[HISS] AgInP2Se6 [P-31c], two-dimensional structure, 1 monolayer: ionization potential = 6.4 eV